Simulation summary

formula; functional; result
SiC(110) (F-43m)/chalcopyrite AgAlTe2(110) heterostructure; r²SCAN+rVV10 with HSE06 band edges; "valence-band offset (SiC minus AgAlTe2) -0.874 eV; conduction-band offset (SiC minus AgAlTe2) -0.612 eV"
InSe(0001) (P-6m2)/tetragonal HfO2(101) heterostructure; r²SCAN+rVV10 with HSE06 band edges; "valence-band offset (InSe minus HfO2) 2.45 eV; conduction-band offset (InSe minus HfO2) -2.75 eV"
F-43m CdS(110) on I-42d CdSiAs2(101); r²SCAN+rVV10 with HSE06 band edges; "valence-band offset (CdS minus CdSiAs2) -1.16 eV; conduction-band offset (CdS minus CdSiAs2) -0.501 eV"
zinc-blende ZnTe(110)/cubic KCl(100) heterostructure; r²SCAN+rVV10 with HSE06 band edges; "valence-band offset (ZnTe minus KCl) 2.90 eV; conduction-band offset (ZnTe minus KCl) -1.66 eV"
monoclinic Y2SiO5(10-1)/cubic InSb(100) heterostructure; r²SCAN+rVV10 with HSE06 band edges; "valence-band offset (Y2SiO5 minus InSb) -3.58 eV; conduction-band offset (Y2SiO5 minus InSb) 2.89 eV"
orthorhombic GeS(100)/α-Cr2O3(0001) heterostructure; r²SCAN+rVV10 with HSE06 band edges; "valence-band offset (GeS minus Cr2O3) 1.56 eV; conduction-band offset (GeS minus Cr2O3) -1.30 eV"
Pm-3m Mg3NF3(100) on F-43m GaAs(100), fit 2; r²SCAN+rVV10 with HSE06 band edges; "valence-band offset (Mg3NF3 minus GaAs) -2.55 eV; conduction-band offset (Mg3NF3 minus GaAs) 1.63 eV"
P41212 SiO2(101) on P63/mmc BN(0001); r²SCAN+rVV10 with HSE06 band edges; "valence-band offset (SiO2 minus BN) -2.64 eV; conduction-band offset (SiO2 minus BN) -0.606 eV"